Simulation summary

Task: estimate the HSE06 result for ScGaY4N6 (C2/m, #12).
Answer: a-axis lattice constant 5.849 Å, cell length b 9.950 Å, c lattice constant 5.849 Å, mass density 5.785 g/cm3, mean distance to the closest neighbouring atom 2.293 Å and cell angle beta (conventional cell) 110.8 deg

Task: estimate the PBEsol result for Ga4Ru3Mn (P4/mmm, #123) (at the lattice parameters of MnFe3Ga4).
Answer: isotropic aggregate V_S 3.470 km s⁻¹ and θ_D from elastic constants 507.6 K